Task: estimate the DFT (r2SCAN) result for Zr2CSn MAX phase (+0.8% axial strain in the [11-20] direction).
Answer: mean atomic volume 18.2 A^3/atom

Task: estimate the AM05 result for Cd2InAl3O8 (Cm, #8) (remark: doubtful: it includes the strain energy of another functional's geometry).
Answer: formation energy per atom -2.02 eV per atom

Task: estimate the HSE06@PBE result for an isolated sheet of GeS.
Answer: theoretical smallest direct gap 1.724 eV

Task: estimate the r2SCAN+rVV10 result for PbSnSbBi (R3m, #160).
Answer: N(E) within ~0.2 eV of EF 0.495 states/eV per atom and mean magnitude of the group velocity on the Fermi surface 6.806 10⁵ m/s